First-principles data

Compound & Symmetry & System & Theory & Remark & Result \\
\hline
INT2 for Ta–O bond cleavage in TaO(OH)$_{2}$-OTaO(OH)$_{2}$ (Ta$_{2}$O$_{5}$ cluster model) by aqueous HF$_{2}$⁻ & - & 3 further explicit waters, etchant at 1 mol/L, a path on which the metal first binds the new group; at this point: with the bond whole and a new group other than water on the metal & B3LYP-D4/C-PCM & - & r(Ta–O_leaving) 1.889 Å \\
2H-WSe2 (P63/mmc) with Re on 4.17% of the W sites (6.7×10²⁰ cm⁻³) & - & bulk layered crystal, periodic array of neutral dopants, at the undoped r2SCAN+rVV10 lattice, site symmetry mm2, no spin-orbit coupling & TASK on r²SCAN+rVV10 geometries & not checked against measurements; another form is close in energy, and other methods may prefer it & energy of the conduction valley at 0.25 of the way from K to H relative to the band edge (undoped host) 0.096 eV; depth of the valence valley at K below the valence band edge (undoped host) 0.222 eV; change on doping in the depth of the valence valley at K below the valence band edge -0.015 eV \\
amorphous In-Ga-Zn-O (In:Ga:Zn = 5:1:6) & - & In atom (bonded to 6 O; 3.30 Å from the defect) at interstitial H (charge -1; as H on metal; nearest metals Zn at 1.9 Å, In at 2.0 Å, In at 2.2 Å, Zn at 3.2 Å and Ga at 3.3 Å) & HSE06 on r²SCAN geometries & such values missed their lab check, which had only other elements; a learned potential made the glass; usually not the lowest form at this charge & ¹¹⁵In NQCC (C_Q) 200 MHz \\
ferroelectric LiNbO$_{3}$ & #161 & Ti in an interstitial position & DD-RSH-CAM & this charge state isn't settled & nearest-neighbour distance d$_{NN}$ of Ti (neighbour: O), charge +2 1.96 Å \\
amorphous InGaZnO4 (cooled at 270 K/ps) & - & Zn atom (neighbours O at 1.93, 2.10 and 2.13 Å; H at 1.62 Å; nearest metal Zn at 2.87 Å; 1.62 Å from the defect) at an O vacancy holding two H (charge +2; as one H on metal and a hydroxyl; the missing O was bonded to 3 Zn; nearest metals Zn at 1.8 Å, Zn at 2.2 Å, Zn at 2.5 Å, Zn at 3.2 Å and In at 3.7 Å) & LAK on r²SCAN geometries & such values missed their lab check; a learned potential made the glass; the sign means little, as η is near 1 & ⁶⁷Zn quadrupolar coupling constant C_Q -28.2 MHz; EFG asymmetry parameter η 0.93 \\
single gas-phase pair of neutral Mg and Lu atoms & - & lowest electronic state found, spin-unrestricted & scalar-relativistic r²SCAN & - & number of spin-up minus spin-down electrons with the atoms 2.4 Å apart 3; number of spin-up minus spin-down electrons with the atoms 3 Å apart 1 \\
bimolecular gas-phase exchange BCl$_{3}$ + BH$_{3}$ → BHCl$_{2}$ + BH$_{2}$Cl & - & - & transition-state theory with Eckart tunneling on ωB97M-V//ωB97X-D3(BJ) & not checked against measurements; overstated, as the saddle lies below the reactants & log₁₀ of the rate coefficient in cm³ molecule⁻¹ s⁻¹ at 100 °C in the high-pressure limit -12.3; log₁₀ of the rate coefficient in cm³ molecule⁻¹ s⁻¹ at 200 °C in the high-pressure limit -12.4; log₁₀ of the rate coefficient in cm³ molecule⁻¹ s⁻¹ at 300 °C in the high-pressure limit -12.4; log₁₀ of the rate coefficient in cm³ molecule⁻¹ s⁻¹ at 400 °C in the high-pressure limit -12.4 \\
W(110) clean surface & - & reaction N2H4 → NH2* + NH2* (dissociative adsorption), 1.13 nm² cell & r²SCAN+rVV10 & - & TS bond length of the N–N bond that is cleaved 1.80 Å; ν$_{i}$(TS), lower bound 626 cm-1 \\
amorphous SiO2 with 4.1 OH per nm² & - & etch step (*O)SiF3 + HCl(g) → *OH + SiClF3(g) (HCl breaking the last Si-O back bond; once the site has reacted with 2 HF), at a site where one Si atom starts bonded to F at 1.57, F at 1.57, F at 1.57, O at 1.59 Å, 1.45 nm² cell & ωB97M-V//r²SCAN+rVV10 with a CCSD(T) cluster correction & not checked against measurements; a better way to the gas may need less; one patch of a glass that a learned potential made; one site of one small amorphous model; the surface is metastable, as it has a lower form & desorption energy of the product molecule 0.34 eV \\
the aqueous cleavage of the Si-N bond of Si(OSiH3)2(OH)-NHSiH3 (a cluster model of silicon oxynitride) by acid hydrolysis with H3O⁺ & - & 3 further explicit waters, etchant at 1 mol/L, associative path & ωB97M-V/SMD//B3LYP-D4 & this method missed its lab check & electronic energy of the reactant complex relative to the isolated reactants -37.6 kJ mol⁻¹; electronic energy change from the separated reactants to the first transition state (forming the Si-O bond) -32.7 kJ mol⁻¹; adduct-intermediate electronic energy measured from the reactants at infinite separation -54.4 kJ mol⁻¹; ΔE(TS2, Si–N cleavage + H transfer) vs. separated reactants -22.3 kJ mol⁻¹; electronic energy of the post-reaction complex with respect to the separated reactants -103.4 kJ mol⁻¹ \\
pyrrole adsorbed on amorphous Al2O3 with 7.2 OH per nm² & - & coverage 0.90 per nm², intact & r²SCAN+rVV10 & one small patch, and a learned potential made the glass; the surface is metastable, as it has a lower form; a bond of the surface opens & adsorbate charge state from Bader charge analysis (net charge, electron gain negative) 0.01 e; change in vacuum level on adsorption 0.08 eV \\
gaseous Ni(OMe) & - & name: methoxonickel & ωB97M-V//ωB97X-D3(BJ) & a ground state's spin is unsure; an electronic state is unsure & energy change on structural relaxation of the anion after vertical electron attachment -0.14 eV \\
vacancy of S beside a vacancy of S across the layer in free-standing monolayer SnS (puckered) & - & - & HSE & such sites, shapes and spins missed their lab check & net spin polarization N_↑ − N_↓ in the +2 charge state 0.0 μ_B; net spin polarization N_↑ − N_↓ in the +1 charge state 1 μ_B; net spin polarization N_↑ − N_↓ in the 0 charge state 0.0 μ_B; net spin polarization N_↑ − N_↓ in the -1 charge state 1 μ_B; net spin polarization N_↑ − N_↓ in the -2 charge state 0.0 μ_B \\
amorphous In-Ga-Zn-O (In:Ga:Zn = 5:1:3) & - & O atom (bonded to 1 In, 1 Ga and 2 Zn; 3.94 Å from the defect) at interstitial H (charge +1; as a hydroxyl; nearest metals Zn at 2.3 Å, In at 2.6 Å, In at 2.7 Å, In at 2.8 Å and In at 2.9 Å) & HSE06 on r²SCAN geometries & such values missed their lab check; a learned potential made the glass; the sign means little, as η is near 1 & C_Q(¹⁷O) 2.21 MHz \\
bare Ru(0001) versus amorphous SiO2 with 4.1 OH per nm² & - & initial uptake of tricarbonyl(trimethylenemethane)ruthenium after the inhibitor N,N-dimethylaniline (100 Pa; a full layer wherever it stays), precursor at 10 Pa & transition-state theory on rev-vdW-DF2//r²SCAN+rVV10 (no better than guessing on published processes) & this method missed its lab check on sticking probabilities; first steps on ideal surfaces, not a film's selectivity; one patch of a glass that a learned potential made; the limits are for a further step that takes 1 s or no time; the reference surface relaxed to a lower form; the slab has a lower form; this approach missed its lab check on selectivity; uptake on Ru(0001) is rough & lower bound on log10 of the ratio of uptake rates, Ru(0001) to SiO$_{2}$, at 250 °C -6.7; lower bound on log10 of the ratio of uptake rates, Ru(0001) to SiO$_{2}$, at 350 °C -5.5; upper bound on log10 of the uptake-rate ratio, Ru(0001) to SiO$_{2}$, at 250 °C -4.3; upper bound on log10 of the uptake-rate ratio, Ru(0001) to SiO$_{2}$, at 350 °C -1.5 \\
monoclinic HfO$_{2}$ & - & C–C complex (C$_{O}$–C$_{O}$), charge -1, at a 4-fold site of O and a 3-fold site of O, C1 symmetry, atom: one of the defect's two C, with 1 C and 4 Hf as neighbours & r²SCAN & - & largest wavenumber from the one-atom partial Hessian (rest of the lattice frozen) 803 cm-1; second-highest vibrational wavenumber from the single-atom partial Hessian (all other atoms frozen) 760 cm-1; ν̃_E (softest axis, all other atoms fixed) 520 cm-1 \\
amorphous In2O3 & - & In atom (bonded to 6 O; 3.82 Å from the defect) at interstitial H (charge +1; as a hydroxyl; nearest metals In at 2.5 Å, In at 2.6 Å, In at 2.9 Å, In at 3.1 Å and In at 3.3 Å) & HSE06 on r²SCAN geometries & such values missed their lab check, which had only other elements; a learned potential made the glass; the structure isn't a minimum in HSE06 & ¹¹⁵In NQCC (C_Q) -192 MHz \\
Si(111) with one H on every top Si atom after H→Br exchange of 2.6 per nm² & - & reaction H(surface) + HBr(g) → Br(surface) + H2(g), 1.15 nm² cell & RPBE//r²SCAN+rVV10 & r2SCAN+rVV10 missed its lab check on metals & mean energy change of the reaction on going from zero to this coverage -0.68 eV; incremental reaction energy, averaged from 0.9 per nm² up to this coverage -0.68 eV \\
gaseous Si(NCO)⁺ & - & singlet, cation of: (isocyanato)silicon & ωB97X-D3(BJ) & - & Hirshfeld atomic charge of Si 0.86 e; Hirshfeld charge on the isocyanato ligand 0.13 e \\
β-Si3N4(0001) with 6.0 OH and 6.0 NH per nm² & - & HfCl4 adsorbed on a full inhibitor layer of bis(dimethylamino)dimethylsilane (bound by SiMe2(NMe2)2 + H* → SiC4H12N* + C2H7N; 2.0 per nm²), less one molecule per cell,, 1.50 nm² cell & ωB97M-V//r²SCAN+rVV10 & not checked against measurements; includes a rearrangement of the surface; the slab has a lower form & adsorption energy for molecular (undissociated) adsorption, negative if favourable -1.76 eV \\
gas-phase reaction GaMe2(NEt2) → GaMe(NEt2) + Me & - & - & PBE0-D3(BJ) & not checked against measurements & bond strength as the dissociation enthalpy at T = 298 K 311.6 kJ mol⁻¹; ΔS of reaction at T = 298 K and p = 1 bar 160 J/(mol K) \\
amorphous HfO2 between TiN(001) electrodes with 5.2 more O per nm² & - & Cl on O's site (2.3 Å into the amorphous HfO2 from the electrode's outer plane; nearest its centre are Cl at 0.0 Å, Ti at 2.4 Å and Hf at 2.8 Å) in a stack & PBEsol on r²SCAN geometries & atoms' shifts narrowly missed their lab check; one small model of the interface; the stack has a lower, rebuilt form & defect-induced initial-state O 1s binding-energy shift for one atom 3.0 Å from the defect center (higher-valued of 2 site types at that distance) 0.09 eV; defect-induced O 1s BE shift without final-state effects (mean of 2 atoms 3.1 Å from the defect center, lower signed value of the 2 site types there) -0.01 eV; defect-induced initial-state O 1s binding-energy shift for one atom 3.1 Å from the defect center (higher-valued of 2 site types at that distance) 0.06 eV; defect-induced initial-state N 1s binding-energy shift averaged over 4 atoms 3.2 Å from the defect center 0.11 eV; initial-state O 1s core-electron binding energy shift (ΔCEBE) induced by the defect on one atom lying 3.4 Å from its centre, the lower in value of 2 classes at that radius 0.04 eV; defect-induced initial-state O 1s binding-energy shift for one atom 3.4 Å from the defect center (higher-valued of 2 site types at that distance) 0.11 eV \\
Ni(cyclo[CCHCHCHCH]) adsorbed on Al/Ni-terminated NiAl(110) precovered with 3.2 I per nm² & - & 0.94 nm² cell & rev-vdW-DF2 & this method missed its lab check on clean surfaces & formation energy, ΔE$_{form}$, using solid Ni, CH$_{4}$ gas and H$_{2}$ gas as references 6.06 eV \\
clean Mo(110) surface & - & reaction InMe3 → InMe2* + Me* (InMe3 = trimethylindium) at a full inhibitor layer of (dimethylamino)trimethylsilane (bound by SiMe3(NMe2) → SiC5H14N* + ½ H2; 2.0 per nm²), less one molecule per cell,, 1.54 nm² cell, gas at 10 Pa & transition-state theory on rev-vdW-DF2//r²SCAN+rVV10 & not checked against measurements; an upper limit; with estimated vibrations & log10 γ (γ = reaction probability per collision) at 250 °C 0.0 \\